DFT results

Task: estimate the DFT-HSE06 result for an As dangling bond (backed by two Ga) near the interface of Al2O3 on As-terminated GaAs(001) (0.7 Å into the GaAs from interface 1, the upper As-terminated (001) face of GaAs against Al2O3) (remark: one site in one model; this method failed its lab check on Si and SiC).
Answer: Fermi level position above the GaAs VBM where the stable charge state changes between +1 and -1 0.86 eV